Calculated properties

crystal	space group	system	functional	remark	result
calcium metagermanate perovskite	Pnma	+1% [001] uniaxial strain	rigid-ion Morse (force field)	-	elastic strain energy 1.010 meV per atom; axial stress under uniaxial loading (tensile positive) 3.085 GPa
alpha-NaFeO2-type SrHfN2	R-3m	+2% biaxial strain in (0001), no Poisson relaxation	PBEsol	-	elastic strain energy 13.65 meV per atom; mean biaxial stress (tension positive) 7.711 GPa
silver tungsten sulfide	I-42m	+1% [100] uniaxial strain	rVV10	-	elastic strain energy 0.460 meV per atom; axial stress under uniaxial loading (tensile positive) 0.592 GPa
Ba3Ti2S6	I4/mmm	-0.5% biaxial strain parallel to (001)	r²SCAN	doubtful	elastic strain energy 0.509 meV per atom; mean biaxial stress (tension positive) -0.690 GPa
HgZnSn2Sb4	I-4	[110], [001] shear strain component = +4.5%	r²SCAN	-	elastic strain energy 6.232 meV per atom; shear stress 1.359 GPa
SrAlGaB2O7	R3	+3% biaxial strain parallel to (0001)	MACE-MPA-0 (machine-learned potential)	-	elastic strain energy 14.32 meV per atom; mean biaxial stress (tension positive) 5.163 GPa
Se4O9	R-3	-1% biaxial strain parallel to (0001)	vdW-DF3-opt1	-	elastic strain energy 1.566 meV per atom; mean biaxial stress (tension positive) -1.854 GPa
Cd2ZnTe3	P3m1	+1% biaxial strain in the (0001) plane	PBEsol	-	elastic strain energy 1.518 meV per atom; mean biaxial stress (tension positive) 0.752 GPa
cadmium metastannate	P2_1/m	-2.25% [010] uniaxial strain	WC	-	elastic strain energy 4.005 meV per atom; axial stress under uniaxial loading (tensile positive) -3.767 GPa
GaAl2As3	I-4m2	+1.2% biaxial strain parallel to (110)	LDA	-	elastic strain energy 2.244 meV per atom; mean biaxial stress (tension positive) 1.323 GPa
BaCu2GeS3Se	P1	+1% biaxial strain parallel to (100)	PBEsol	-	elastic strain energy 1.166 meV per atom; mean biaxial stress (tension positive) 0.829 GPa
rock-salt PbSe	Fm-3m	+2.4% biaxial strain in the (110) plane	vdW-DF2	-	elastic strain energy 8.602 meV per atom; mean biaxial stress (tension positive) 1.700 GPa
manganese metasilicate	R-3	+1.6% biaxial strain parallel to (0001)	rigid-ion Morse (force field)	-	elastic strain energy 5.637 meV per atom; mean biaxial stress (tension positive) 5.404 GPa
InAl2N3	P3m1	+1% uniaxial strain along [0001]	PBEsol	-	elastic strain energy 1.238 meV per atom; axial stress under uniaxial loading (tensile positive) 3.422 GPa
GaAlAsSb	Pmm2	-2.4% biaxial strain parallel to (001)	MACE-MPA-0 (machine-learned potential)	-	elastic strain energy 7.103 meV per atom; mean biaxial stress (tension positive) -1.809 GPa
Ba2SrCu3O6	C2/m	+2.4% biaxial strain in the (100) plane	r²SCAN	-	elastic strain energy 11.65 meV per atom; mean biaxial stress (tension positive) 5.194 GPa
KHI2	I4/mcm	+1.5% biaxial strain in the (001) plane	r²SCAN	-	elastic strain energy 1.432 meV per atom; mean biaxial stress (tension positive) 0.427 GPa
titanium	P6/mmm	-1.2% [1-100] uniaxial strain	spline MEAM (force field)	-	elastic strain energy 0.921 meV per atom; axial stress under uniaxial loading (tensile positive) -1.460 GPa
SnSi5	I-4m2	+1.5% [001] uniaxial strain	PBEsol	-	elastic strain energy 1.556 meV per atom; axial stress under uniaxial loading (tensile positive) 1.561 GPa
Mg2CdZnO4	R3m	+3% uniaxial strain along [0001]	PBEsol	-	elastic strain energy 6.938 meV per atom; axial stress under uniaxial loading (tensile positive) 7.584 GPa
BeZn3Te4	P-43m	-3% biaxial strain parallel to (001)	BLYP+D3(BJ)-ATM	-	elastic strain energy 11.54 meV per atom; mean biaxial stress (tension positive) -2.424 GPa
MnPd2Pb	Fm-3m	-1.2% biaxial strain parallel to (001)	PET-OMat-S (machine-learned potential)	-	elastic strain energy 0.165 meV per atom; mean biaxial stress (tension positive) -0.147 GPa
MgHgSn2P4	I-4	+1.6% [001] uniaxial strain, lateral dimensions fixed	MACE-MPA-0 (machine-learned potential)	-	elastic strain energy 1.638 meV per atom; axial stress under uniaxial loading (tensile positive) 1.249 GPa
RbBrF2	P6_3/mmc	-2% biaxial strain parallel to (0001)	r²SCAN	-	elastic strain energy 1.267 meV per atom; mean biaxial stress (tension positive) -0.375 GPa
zinc cyanamide	R-3m	-1.6% biaxial strain parallel to (11-20)	vdW-DF-cx	-	elastic strain energy 5.129 meV per atom; mean biaxial stress (tension positive) -4.821 GPa
half-Heusler HfPtGe	F-43m	+2.4% biaxial strain in the (111) plane, other dimensions held	r²SCAN	-	elastic strain energy 24.81 meV per atom; mean biaxial stress (tension positive) 8.306 GPa
Pb5S2Se2Te	R3m	+1% [0001] uniaxial strain	MACE-MPA-0 (machine-learned potential)	-	elastic strain energy 0.359 meV per atom; axial stress under uniaxial loading (tensile positive) 0.387 GPa
CsRb2InBr4	P2/m	+2.4% [010] uniaxial strain	PBEsol	-	elastic strain energy 0.815 meV per atom; axial stress under uniaxial loading (tensile positive) 0.274 GPa
Mg2Cd3SeTe4	R3m	+1.6% biaxial strain parallel to (10-10)	PBEsol	-	elastic strain energy 3.017 meV per atom; mean biaxial stress (tension positive) 0.926 GPa
SrPdH6	R-3m	-1.5% [0001] uniaxial strain	r²SCAN	-	elastic strain energy 0.408 meV per atom; axial stress under uniaxial loading (tensile positive) -0.840 GPa
HfZrSnS6	Cm	+2% biaxial strain in (001), no Poisson relaxation	rVV10	-	elastic strain energy 8.431 meV per atom; mean biaxial stress (tension positive) 2.768 GPa
CoPS	Pmn21	-2% uniaxial strain along [100]	optB88-vdW	-	elastic strain energy 3.961 meV per atom; axial stress under uniaxial loading (tensile positive) -4.494 GPa